Computed values

Compound	Space group	Method	Result
orthorhombic Ge$_5$Ni$_3$Sc$_2$	#36	r2SCAN meta-GGA	average Sc Bader charge 1.55 e; average Ni Bader charge -0.55 e; average Ge Bader charge -0.29 e
filled skutterudite EuRu4P12	-	r2SCAN meta-GGA	average Eu Bader charge 1.52 e; average Ru Bader charge 0.06 e; average P Bader charge -0.15 e
Na3Sr2TcO6	C2/m	r2SCAN meta-GGA	average Na Bader charge 0.87 e; average Sr Bader charge 1.55 e; average Tc Bader charge 2.26 e; average O Bader charge -1.33 e
NiCu2Au	I-4m2	r2SCAN meta-GGA	average Ni Bader charge 0.14 e; average Cu Bader charge 0.21 e; average Au Bader charge -0.56 e
monoclinic Bi$_2$La$_4$SbTe	#10	r2SCAN+rVV10	average La Bader charge 1.56 e; average Bi Bader charge -1.59 e; average Sb Bader charge -1.67 e; average Te Bader charge -1.38 e
Sc3SnTe2	C2/m	r2SCAN+rVV10	average Sc Bader charge 1.54 e; average Sn Bader charge -1.81 e; average Te Bader charge -1.40 e
monoclinic Br$_4$Cl$_2$Cs$_2$Zr	#12	r2SCAN+rVV10	average Cs Bader charge 0.87 e; average Zr Bader charge 2.34 e; average Br Bader charge -0.67 e; average Cl Bader charge -0.71 e
Sr2PtZn	Amm2	r2SCAN meta-GGA	average Sr Bader charge 1.28 e; average Pt Bader charge -1.85 e; average Zn Bader charge -0.72 e
tetragonal In$_5$IrTh	#123	r2SCAN meta-GGA	average Th Bader charge 1.44 e; average Ir Bader charge -1.37 e; average In Bader charge -0.01 e
ScNiRhIn	F-43m	r2SCAN meta-GGA	average Sc Bader charge 1.57 e; average Ni Bader charge -0.57 e; average Rh Bader charge -1.23 e; average In Bader charge 0.23 e
tetragonal LaO$_{24}$W$_8$	#139	r2SCAN+U	average La Bader charge 2.18 e; average W Bader charge 3.17 e; average O Bader charge -1.15 e
trigonal As$_2$O$_8$Tl$_2$Zr	#147	r2SCAN meta-GGA	average Tl Bader charge 0.83 e; average Zr Bader charge 2.79 e; average As Bader charge 2.85 e; average O Bader charge -1.27 e
monoclinic CLa$_4$SSe$_2$	#10	r2SCAN+rVV10	average La Bader charge 1.61 e; average C Bader charge -2.11 e; average Se Bader charge -1.40 e; average S Bader charge -1.52 e
triclinic C$_8$H$_{18}$MnN$_{16}$O$_6$	#2	r2SCAN+rVV10	average Mn Bader charge 1.59 e; average C Bader charge 0.51 e; average O Bader charge -1.28 e; average N Bader charge -0.46 e; average H Bader charge 0.51 e
tetragonal AgAuPd$_6$	#123	r2SCAN meta-GGA	average Pd Bader charge 0.00 e; average Ag Bader charge 0.16 e; average Au Bader charge -0.15 e
Ag5BiTe6	C2/m	r2SCAN+rVV10	average Ag Bader charge 0.19 e; average Bi Bader charge 0.71 e; average Te Bader charge -0.28 e
monoclinic Au$_8$Ga$_2$Mn	#12	r2SCAN meta-GGA	average Mn Bader charge 1.09 e; average Au Bader charge -0.32 e; average Ga Bader charge 0.73 e
monoclinic Ni$_2$Sc$_3$Zn$_4$	#12	r2SCAN meta-GGA	average Sc Bader charge 1.52 e; average Ni Bader charge -1.10 e; average Zn Bader charge -0.59 e
Tl2ZrI4Cl2	C2/m	r2SCAN+rVV10	average Tl Bader charge 0.70 e; average Zr Bader charge 2.19 e; average I Bader charge -0.56 e; average Cl Bader charge -0.69 e
monoclinic ordered Sr$_{1.5}$Ca$_{0.5}$Pd	#12	r2SCAN+rVV10	average Sr Bader charge 0.88 e; average Ca Bader charge 0.94 e; average Pd Bader charge -1.78 e
PtSn4-type IrSn$_4$	-	r2SCAN meta-GGA	average Ir Bader charge -1.33 e; average Sn Bader charge 0.33 e
tetragonal BPt$_4$	#141	r2SCAN meta-GGA	average Pt Bader charge -0.20 e; average B Bader charge 0.81 e
C7H9ClN4O2	P-1	r2SCAN+rVV10	average C Bader charge 0.59 e; average H Bader charge 0.06 e; average O Bader charge -0.50 e; average N Bader charge -0.87 e; average Cl Bader charge -0.16 e
monoclinic Ag$_2$AuBr$_8$Pb	#10	r2SCAN+rVV10	average Ag Bader charge 0.61 e; average Pb Bader charge 1.19 e; average Au Bader charge 0.56 e; average Br Bader charge -0.37 e
orthorhombic CaPdSr$_2$	#62	r2SCAN meta-GGA	average Sr Bader charge 1.05 e; average Ca Bader charge 0.62 e; average Pd Bader charge -2.71 e
triclinic C$_{17}$H$_{19}$IrOS	#2	r2SCAN+rVV10	average Ir Bader charge 0.59 e; average H Bader charge 0.04 e; average C Bader charge 0.00 e; average O Bader charge -1.20 e; average S Bader charge -0.20 e
monoclinic ordered Ba$_{0.5}$Sr$_{1.5}$Pd	#12	r2SCAN+rVV10	average Ba Bader charge 0.89 e; average Sr Bader charge 0.76 e; average Pd Bader charge -1.59 e
hexagonal ordered Ba$_{0.5}$Sr$_{0.5}$As	#189	r2SCAN+rVV10	average Ba Bader charge 1.27 e; average Sr Bader charge 1.43 e; average As Bader charge -1.35 e
rhombohedral Na$_7$O$_{24}$S$_6$Ta	#148	r2SCAN meta-GGA	average Na Bader charge 0.91 e; average Ta Bader charge 3.12 e; average S Bader charge 4.07 e; average O Bader charge -1.41 e
Sr2AgIn2	C2/m	r2SCAN meta-GGA	average Sr Bader charge 1.33 e; average Ag Bader charge -0.87 e; average In Bader charge -0.89 e
Li2Sr2Nb4O13	I4/mmm	r2SCAN meta-GGA	average Li Bader charge 0.91 e; average Sr Bader charge 1.64 e; average Nb Bader charge 2.90 e; average O Bader charge -1.29 e
Rb2Sc4O7	P-31m	r2SCAN meta-GGA	average Rb Bader charge 0.83 e; average Sc Bader charge 2.05 e; average O Bader charge -1.41 e